formula  symmetry  method  result
CoGe  P6/mmm  r2SCAN meta-GGA  ε1 at 633 nm -2.3; imaginary part of the dielectric constant at a wavelength of 633 nm 17
GaRuSbO6  P4_2nm  r2SCAN meta-GGA  5s-projected electron count per Sb site in the occupied bands 0.8; barycentre of the filled part of the Sb 5s band referenced to the valence band edge Ev -9.24 eV; 5p-projected electron count per Sb site in the occupied bands 1.1; barycentre of the filled part of the Sb 5p band referenced to the valence band edge Ev -6.07 eV; 2p-projected electron count per O site in the occupied bands 4.9; barycentre of the filled part of the O 2p band referenced to the valence band edge Ev -4.07 eV
RaPbTeO6  P312  r2SCAN+SOC  spin splitting of the valence band 76 meV; CB spin splitting 0.00 meV
C2H5KN3O4PS  P-1  r2SCAN+rVV10  average Bader volume of K 21.1 Å^3; average Bader volume of C 4.1 Å^3; average Bader volume of P 4.8 Å^3; average Bader volume of O 18.5 Å^3; average Bader volume of N 15.0 Å^3; average Bader volume of H 2.0 Å^3